First-principles data

With r2SCAN+D3(BJ)-ATM, we obtain for neutral antisite Rh on the Ir sublattice in Ir4Rh5 (No. 139) (27-site supercell) a density of states within about 0.4 eV of the Fermi level of 1.105 states/eV per atom.
With r2SCAN, we obtain for Nb4Co3RuAl2 (No. 5) a density of states within about 0.4 eV of the Fermi level of 0.860 states/eV per atom.
With HSE06, we obtain for the (11-20) CuSnSb surface (No. 156) (film 4.0 angstroms in thickness) (remark: doubtful: it includes the strain energy of another functional's geometry) a surface energy of 0.38 J/m².
With PET-MAD-S 1.6 (machine-learned potential), we obtain for Pd6Sb2P (No. 189) a shear modulus (Hill average) of 25.56 GPa, a Young's modulus (Hill average) of 71.97 GPa, an elastic constant C11 of 187.1 GPa, an elastic constant C12 of 123.1 GPa, an elastic constant C13 of 113.8 GPa and an elastic constant C33 of 132.1 GPa.
With PET-OMat-S (machine-learned potential), we obtain for Al replacing Sn (site 5 of 5) in Y2Rh3Sn5 (No. 4) (on 1 of 20 sublattice sites) a substitution energy of 0.00 eV.
Calculations on FeMnCo2Ni8 (No. 162) with PBEsol yield an elastic constant C13 of 122.1 GPa, an elastic constant C33 of 422.8 GPa, an elastic constant C44 of 89.28 GPa, a highest zone-centre vibration of the computed cell of 306.1 cm⁻¹, a largest spin moment on one atom of 2.735 μB and a Poisson's ratio (Hill average) of 0.294.
Calculations on the (110) CaLaZnIn surface (No. 216) (film 8.0 angstroms in thickness) with HSE06 (remark: doubtful) yield a density of states within about 0.2 eV of the Fermi level of 0.438 states/eV per atom.
With LDA, we obtain for the (110) NiAlGe surface (No. 216) (film 9.9 angstroms in thickness) (remark: doubtful: it includes the strain energy of another functional's geometry) a surface energy of 1.61 J/m².
Calculations on F replacing O (site 2 of 2) in Mn3B2O6 (No. 58) (on 1 of 24 sublattice sites) with PBEsol (remark: not the ground state) yield a theoretical widest gap near the Fermi level of 0.729 eV and a theoretical gap between filled and empty levels of 0.000 eV.
With PBEsol+DMFT, we obtain for Ru replacing Ta in TaS2 (No. 166) (dopant: Ru, 12.5%) a largest lasting moment of a d shell in the paramagnet of 0.048 μB and a largest instantaneous moment of a d shell of 1.441 μB.
With HSE06, we obtain for the (100) FeCoSn4 surface (No. 97) (film 6.3 angstroms in thickness) a density of states within about 0.2 eV of the Fermi level of 0.339 states/eV per atom, a spin polarisation near the Fermi level of -18.74 % and a largest spin moment on one atom of 2.740 μB.
Calculations on U2Ni2Sn (P4/mbm) with LDA yield a density of states within about 0.2 eV of the Fermi level of 1.902 states/eV per atom, a spin polarisation near the Fermi level of 42.11 % and a largest spin moment on one atom of 0.588 μB.
Calculations on ScZn2Ga2 (No. 139) with OFR2 yield a density of states within about 0.2 eV of the Fermi level of 0.226 states/eV per atom.
With PET-MAD-S 1.6 (machine-learned potential), we obtain for Zr replacing Ca (site 2 of 3) in ordered Sr0.5Ca2.5Mg2 (No. 123) (on 1 of 20 sublattice sites) a substitution energy of 1.49 eV.
Calculations on ordered AgZnAl0.25Ga0.75Te3 (No. 1) with HSE06 yield an energy of mixing from AgZnGaTe3 and AgZnAlTe3 in the Cm structure of 0.092 meV/atom.
With LDA, we obtain for LaRuPd2Al4 (No. 166) a density of states within about 0.4 eV of the Fermi level of 0.436 states/eV per atom.